* amorphous InGaZnO4 of low density (5.53 g/cm³), O atom (bonded to 2 In and 1 Ga; 1.93 Å from the defect) at an O vacancy (charge 0; the missing O was bonded to 2 In and 1 Ga; nearest metals Ga at 1.2 Å, In at 1.8 Å, In at 2.6 Å, Ga at 3.3 Å and Zn at 3.6 Å): LAK on r2SCAN geometries (remark: such values missed their lab check; a learned potential made the glass) ¹⁷O NMR quadrupolar coupling parameter C_Q 5.14 MHz